Computed values

Calculations on a Ga atom (bonded to 5 O; 3.53 Å from the defect) at interstitial H (charge +1; as a hydroxyl; nearest metals Ga at 2.5 Å, In at 2.6 Å, Ga at 2.7 Å, Ga at 2.8 Å and In at 3.2 Å) in amorphous indium gallium oxide with an atomic In:Ga ratio of 1:2 with r2SCAN (remark: such values missed their lab check; a learned potential made the glass) yield a quadrupole coupling C_Q of ⁷¹Ga of 18.5 MHz and a field-gradient asymmetry η of 0.28. With r2SCAN, we obtain for a Ga atom (bonded to 4 O; 2.90 Å from the defect) at an O vacancy holding one H (charge -1; as H on metal; the missing O was bonded to 2 Ga and 1 Zn; nearest metals Ga at 1.6 Å, Ga at 1.6 Å, Zn at 2.3 Å, Ga at 2.9 Å and Ga at 3.1 Å) in amorphous Ga-Zn oxide (Ga:Zn = 5:1) (remark: such values missed their lab check; a learned potential made the glass; metals trap two of the electrons) a quadrupole coupling C_Q of ⁷¹Ga of 15.8 MHz and a field-gradient asymmetry η of 0.47. With LAK on r2SCAN geometries, we obtain for a Ga atom (bonded to 4 O; 3.98 Å from the defect) at an O vacancy (charge 0; the missing O was bonded to 3 Ga; nearest metals Ga at 1.6 Å, Ga at 2.5 Å, Zn at 2.6 Å, Ga at 2.6 Å and Ga at 3.3 Å) in amorphous multicomponent oxide with In, Ga and Zn cations in a mole ratio of 1:3:2 (remark: such values missed their lab check; a learned potential made the glass) a quadrupole coupling C_Q of ⁷¹Ga of 19.4 MHz. With HSE06 on r2SCAN geometries, we obtain for a Ga atom (bonded to 4 O; to 5 O without the defect; 3.58 Å from the defect) at an O vacancy holding one H (charge +1; as H on metal; the missing O was bonded to 1 Ga and 3 Zn; nearest metals Zn at 1.7 Å, Zn at 2.0 Å, Ga at 2.1 Å, Zn at 2.9 Å and Ga at 3.4 Å) in amorphous gallium zinc oxide with an atomic Ga:Zn ratio of 1:1 (remark: such values missed their lab check; a learned potential made the glass) a quadrupole coupling C_Q of ⁷¹Ga of -22.2 MHz. Calculations on a Ga atom (bonded to 5 O; 2.27 Å from the defect) at interstitial H (charge -1; as a hydroxyl; nearest metals Ga at 2.3 Å, Ga at 2.4 Å, In at 2.6 Å, In at 2.8 Å and Ga at 3.0 Å) in amorphous indium gallium oxide with an atomic In:Ga ratio of 2:1 with r2SCAN (remark: such values missed their lab check; a learned potential made the glass; it may ionize in a larger cell; metals trap two of the electrons, and in HSE06 such forms are almost never as stable as charge +1; includes a lasting rearrangement of the glass) yield a quadrupole coupling C_Q of ⁷¹Ga of 15.8 MHz and a field-gradient asymmetry η of 0.66. Calculations on a Ga atom (bonded to 4 O at 1.81 to 1.86 Å) in amorphous multicomponent oxide with In, Ga and Zn cations in a mole ratio of 1:3:6 (quenched structure 7, no defects) with r2SCAN with semicore states (remark: such values missed their lab check; a learned potential made the glass) yield a quadrupole coupling C_Q of ⁷¹Ga of -14.2 MHz. Calculations on a Ga atom (neighbours O at 1.89, 1.90, 1.93 and 2.25 Å; H at 1.62 Å; nearest metal Zn at 2.91 Å; 1.62 Å from the defect) at an O vacancy holding two H (charge 0; as two H on metals; the missing O was bonded to 2 Ga and 1 Zn; nearest metals Ga at 1.7 Å, Zn at 2.6 Å, Ga at 2.6 Å, Ga at 3.1 Å and Ga at 3.1 Å) in amorphous In-Ga-Zn oxide (In:Ga:Zn = 1:2:1) with HSE06 on r2SCAN geometries (remark: such values missed their lab check; a learned potential made the glass; includes a lasting rearrangement of the glass) yield a quadrupole coupling C_Q of ⁷¹Ga of 26.5 MHz and a field-gradient asymmetry η of 0.39. Calculations on a Ga atom (bonded to 5 O; 3.66 Å from the defect) at an O vacancy holding one H (charge -1; as H on metal; the missing O was bonded to 3 Ga and 1 Zn; nearest metals Ga at 1.5 Å, Ga at 1.8 Å, Zn at 2.2 Å, Ga at 2.4 Å and Zn at 3.4 Å) in amorphous In-Ga-Zn oxide (In:Ga:Zn = 1:4:1) with r2SCAN (remark: such values missed their lab check; a learned potential made the glass; it may ionize in a larger cell; metals trap two of the electrons, and in HSE06 such forms are almost never as stable as charge +1) yield a quadrupole coupling C_Q of ⁷¹Ga of 16.9 MHz and a field-gradient asymmetry η of 0.23. Calculations on a Ga atom (bonded to 4 O; 2.74 Å from the defect) at interstitial H (charge -1; as H on metal; nearest metals In at 1.7 Å, Ga at 2.3 Å, Ga at 2.7 Å, Ga at 2.9 Å and Ga at 3.0 Å) in amorphous In-Ga oxide (In:Ga = 1:5) with HSE06 on r2SCAN geometries (remark: such values missed their lab check; a learned potential made the glass; usually not the lowest form at this charge; includes a lasting rearrangement of the glass) yield a quadrupole coupling C_Q of ⁷¹Ga of 12.0 MHz. Calculations on a Ga atom (bonded to 4 O; 3.58 Å from the defect) at an O vacancy (charge +2; the missing O was bonded to 3 Ga; nearest metals Ga at 1.6 Å, Ga at 2.0 Å, Ga at 2.1 Å, Ga at 3.6 Å and Ga at 3.6 Å) in am-Ga<sub>2</sub>O<sub>3</sub> with HSE06 on r2SCAN geometries (remark: such values missed their lab check; a learned potential made the glass; includes a lasting rearrangement of the glass) yield a quadrupole coupling C_Q of ⁷¹Ga of 10.7 MHz. With LAK on r2SCAN geometries, we obtain for a Ga atom (bonded to 5 O at 1.87 to 2.16 Å) in amorphous Ga-Zn oxide (Ga:Zn = 2:1) (defect-free, quenched sample 8) (remark: such values missed their lab check; a learned potential made the glass) a quadrupole coupling C_Q of ⁷¹Ga of -3.4 MHz. Calculations on a Ga atom (bonded to 4 O; 3.53 Å from the defect) at interstitial H (charge -1; as H on metal; nearest metals In at 1.9 Å, In at 2.0 Å, In at 2.7 Å, In at 2.9 Å and In at 3.5 Å) in amorphous multicomponent oxide with In, Ga and Zn cations in a mole ratio of 4:1:1 with r2SCAN (remark: such values missed their lab check; a learned potential made the glass; usually not the lowest form at this charge) yield a quadrupole coupling C_Q of ⁷¹Ga of 9.8 MHz and a field-gradient asymmetry η of 0.51. Calculations on a Ga atom (bonded to 4 O; 2.93 Å from the defect) at an O vacancy (charge +2; the missing O was bonded to 1 In and 2 Ga; nearest metals Ga at 1.8 Å, In at 1.9 Å, Ga at 2.9 Å, Ga at 3.2 Å and In at 3.7 Å) in amorphous indium gallium oxide with an atomic In:Ga ratio of 1:1 with HSE06 on r2SCAN geometries (remark: such values missed their lab check; a learned potential made the glass) yield a quadrupole coupling C_Q of ⁷¹Ga of -14.0 MHz. With HSE06 on r2SCAN geometries, we obtain for a Ga atom (bonded to 4 O; 3.49 Å from the defect) at an O vacancy (charge +2; the missing O was bonded to 1 In, 1 Ga and 2 Zn; nearest metals Zn at 2.2 Å, Zn at 2.4 Å, Ga at 2.5 Å, In at 2.6 Å and Ga at 3.5 Å) in am-InGaZnO<sub>4</sub> (remark: such values missed their lab check; a learned potential made the glass) a quadrupole coupling C_Q of ⁷¹Ga of -16.9 MHz. With LAK on r2SCAN geometries, we obtain for a Ga atom (bonded to 4 O at 1.82 to 1.89 Å) (the lower in coupling of 2 such) in amorphous gallium zinc oxide with an atomic Ga:Zn ratio of 1:5 (quenched structure 5, no defects) (remark: such values missed their lab check; a learned potential made the glass) a quadrupole coupling C_Q of ⁷¹Ga of -13.7 MHz. With r2SCAN, we obtain for a Ga atom (bonded to 5 O; 3.25 Å from the defect) at interstitial H (charge -1; as H on metal; nearest metals In at 1.9 Å, In at 2.0 Å, Ga at 3.0 Å, Ga at 3.2 Å and In at 3.4 Å) in amorphous multicomponent oxide with In, Ga and Zn cations in a mole ratio of 2:3:1 (remark: such values missed their lab check; a learned potential made the glass; the structure isn't a minimum in HSE06; usually not the lowest form at this charge) a quadrupole coupling C_Q of ⁷¹Ga of -13.4 MHz and a field-gradient asymmetry η of 0.56.